Simulation summary

When Ti4Sb3 [I-43d] is calculated with DFT-r2SCAN, the enthalpy of formation is -0.5 eV atom⁻¹.

We ran r2SCAN+rVV10 on AgCu2PSe4 [I-42m] and found that its enthalpy of formation is -0.2 eV atom⁻¹.